DFT results

With r²SCAN, we obtain for tetragonal NaIrB (P4/nmm) a redness a* less yellowness b* of 10. With r²SCAN, we obtain for cubic Li6Rh7Al16 (Fm-3m) a redness a* less yellowness b* of 0.00. With r²SCAN, we obtain for tetragonal Sc2Au2Sn (P4/mbm) a redness a* less yellowness b* of -1. Calculations on cubic CaMgAl4 (F-43m) with r²SCAN yield a redness a* less yellowness b* of 0.00.